Simulation summary

1. amorphous SiO2 with 4.1 OH per nm², bis(cyclopentadienyl)cobalt adsorbed on a full inhibitor layer of acetic acid (bound by AcOH + OH* → C2H3O2* + H2O; 3.4 per nm²), less one molecule per cell,, 1.45 nm² cell, gas at 10 Pa: transition-state theory on optB88-vdW//r2SCAN+rVV10 (remark: not checked against measurements; one patch of a glass that a learned potential made; the slab has a lower form; with estimated vibrations) log10(θ) at adsorption-desorption equilibrium for the intact molecule, 250 °C, reactions ignored -5.0